Calculated properties

We ran GGA-PBEsol on tin silicide (SnSi$_7$) (Pm, monoclinic) and found that its average distance from the Sn site to its 4 nearest neighbors is 2.536 Å.

When Cd2Sn2AsP3 (C2) is calculated with HSE, the average distance from the Sn site to its 4 nearest neighbors is 2.544 Å.

When Sn (P21/m) is calculated with r²SCAN, the average distance from the Sn site to its 4 nearest neighbors is 2.852 Å.

We ran HSE on magnesium zinc tin arsenide (MgZnSn$_2$As$_4$) (Pc, monoclinic) and found that its average distance from the Sn site to its 4 nearest neighbors is 2.616 Å.

We ran HSE06+D3 on MgSnO3 (P21/m) and found that its average distance from the Sn site to its 4 nearest neighbors is 1.960 Å.

We ran HSE on MgAg$_2$SnSSe$_3$ (Cm, monoclinic) and found that its average distance from the Sn site to its 4 nearest neighbors is 2.516 Å.

We ran r²SCAN on CuAgSn2N2O2 (Pm) and found that its average distance from the Sn site to its 4 nearest neighbors is 2.004 Å.